First-principles data

crystal	space group	system	functional	remark	result
AgAuIn6La2	P4mm, No. 99	1 + 1 superlattice	r2SCAN+rVV10	doubtful: differences from other cells or methods may come from unequal k-meshes, smearings or other settings	density of states within about 0.4 eV of the Fermi level 0.327 states/eV per atom
Ca2InIrPd	Pmmn, No. 59	2 + 2 superlattice	PBEsol	-	density of states within about 0.4 eV of the Fermi level 0.476 states/eV per atom
FeNb2PtTa2	Cmmm, No. 65	2 + 2 superlattice	HISS+SOC	-	density of states within about 0.4 eV of the Fermi level 0.612 states/eV per atom
NbTi	P-3m1, No. 164	2 + 2 superlattice	MS-B86bl	-	density of states within about 0.4 eV of the Fermi level 1.343 states/eV per atom
GdH3	P63/mmc, No. 194	-	WC	-	density of states within about 0.4 eV of the Fermi level 0.045 states/eV per atom; spin polarisation near the Fermi level 16.00 %; largest spin moment on one atom 6.956 μB
CoGeTi	Pnma, No. 62	-	r2SCAN	-	density of states within about 0.4 eV of the Fermi level 0.702 states/eV per atom
ordered BaTa0.5Nb0.5O3	Pmma, No. 51	2 + 2 superlattice	BEEF-vdW	-	density of states within about 0.4 eV of the Fermi level 0.265 states/eV per atom
ordered Nb2Co2In0.5Ga0.5	P4/m, No. 83	1 + 1 superlattice	r2SCAN	-	density of states within about 0.4 eV of the Fermi level 0.617 states/eV per atom
YGaGe2	P4/mmm	-	r2SCAN	-	density of states within about 0.4 eV of the Fermi level 0.358 states/eV per atom
AlAu2	Pnma, No. 62	-	OFR2	-	density of states within about 0.4 eV of the Fermi level 0.207 states/eV per atom
Sb3Te2	R-3m, No. 166	-	PBEsol	-	density of states within about 0.4 eV of the Fermi level 0.537 states/eV per atom
TaNbCr3Co	P2/c	2 + 2 superlattice	PBEsol	-	density of states within about 0.4 eV of the Fermi level 1.323 states/eV per atom; spin polarisation near the Fermi level -0.42 %; largest spin moment on one atom 0.318 μB
CoIrSi	P4/nmm, No. 129	-	v2-sregTM	doubtful: a missing or small moment may come from starting with too little spin, or none	density of states within about 0.4 eV of the Fermi level 1.055 states/eV per atom
Al4GdY	F-43m, No. 216	1 + 1 superlattice	PBEsol+SOC	-	density of states within about 0.4 eV of the Fermi level 0.589 states/eV per atom; largest spin moment on one atom 6.878 μB; largest orbital moment on one atom, in size 0.034 μB
Zr2Ti2IrCu	P4/mmm	1 + 1 superlattice	HISS	-	density of states within about 0.4 eV of the Fermi level 0.370 states/eV per atom
ordered Ba0.5Sr0.5CaAg	C2/m, No. 12	2 + 2 superlattice	LDA	-	density of states within about 0.4 eV of the Fermi level 0.860 states/eV per atom
AgZr4	I4/mmm, No. 139	-	r2SCAN+D3(BJ)	-	density of states within about 0.4 eV of the Fermi level 0.926 states/eV per atom
NaCl-type CdSe	-	-	PBEsol	-	density of states within about 0.4 eV of the Fermi level 0.331 states/eV per atom
TaTi	P-6m2, No. 187	3 + 3 superlattice	HSE06	-	density of states within about 0.4 eV of the Fermi level 0.915 states/eV per atom
Ba2HgSn	P4/mmm	-	WC	-	density of states within about 0.4 eV of the Fermi level 0.586 states/eV per atom
rocksalt InSe	-	-	HSE06	-	density of states within about 0.4 eV of the Fermi level 0.406 states/eV per atom
ordered LaCuZn2Si0.5Ge0.5	Pmm2, No. 25	1 + 1 superlattice	rev-vdW-DF2	-	density of states within about 0.4 eV of the Fermi level 0.384 states/eV per atom
GaNiSc	Imma, No. 74	-	PBEsol	-	density of states within about 0.4 eV of the Fermi level 0.729 states/eV per atom; shear modulus (Hill average) 69.69 GPa; Young's modulus (Hill average) 177.1 GPa; highest zone-centre vibration of the computed cell 314.8 cm⁻¹; Poisson's ratio (Hill average) 0.271; longitudinal speed of sound in a polycrystal 5.842 km/s
La2FeIrPd2Sb4	P4mm	1 + 1 superlattice	PBEsol	-	density of states within about 0.4 eV of the Fermi level 0.621 states/eV per atom
Cu2SbSn	P-6m2, No. 187	-	vdW-DF-cx	-	density of states within about 0.4 eV of the Fermi level 0.374 states/eV per atom
Si2Ta	Pnma, No. 62	-	LAK	-	density of states within about 0.4 eV of the Fermi level 0.343 states/eV per atom
VCr2	Fd-3m	-	AM05	-	density of states within about 0.4 eV of the Fermi level 1.251 states/eV per atom
MoNi4V	Pmmm, No. 47	1 + 1 superlattice	HSE06	-	density of states within about 0.4 eV of the Fermi level 0.520 states/eV per atom; shear modulus (Hill average) 96.27 GPa; Young's modulus (Hill average) 255.6 GPa; Poisson's ratio (Hill average) 0.328; longitudinal speed of sound in a polycrystal 6.384 km/s; transverse speed of sound in a polycrystal 3.232 km/s
Au2PdSe	Cmcm, No. 63	-	HSE06	-	density of states within about 0.4 eV of the Fermi level 0.247 states/eV per atom
AgCuIn2	P-6m2, No. 187	-	r2SCAN	-	density of states within about 0.4 eV of the Fermi level 0.313 states/eV per atom
CuAl2-type BCr2	-	-	LDA	-	density of states within about 0.4 eV of the Fermi level 0.851 states/eV per atom
AgPdY2	Fm-3m, No. 225	-	LDA+SOC	-	density of states within about 0.4 eV of the Fermi level 0.740 states/eV per atom